First-principles data

Compound	Symmetry	Functional	Result
LiTiAl2	P4/mmm	r2SCAN meta-GGA	mean atomic volume 15.4 Å³ per atom
TaSCl3	P2/c	r²SCAN+rVV10	density 4.39 g/cm^3; formation energy ΔE_cp relative to the most competing phases 79 meV per atom; cohesive energy 4.48 eV per atom